Calculated properties

r2SCAN gives Cu4LaF12 [#71] a mass per unit volume of 4.47 g/cc, an energy relative to competing phases of 48 meV per atom, a cohesion energy of 4.14 eV atom⁻¹ and a D(EF) of 0.20 per eV per atom.